SCAN gives TiNbSi2 in Pmmm an enthalpy of formation of -0.4 eV/atom.
optB88-vdW gives TaTiW2 in Pmmm an enthalpy of formation of 0.0 eV/atom.